Simulation summary

| compound | symmetry | functional | hole effective mass at 14° from the normal to the bc plane [m_e] | effective mass of holes in the b direction [m_e] | effective hole mass along a direction tilted 14° from the c axis [m_e] |
|---|---|---|---|---|---|
| Li3CoMnO6 | No. 5 | r²SCAN+U | 1.7 | 2.0 | 5.2 |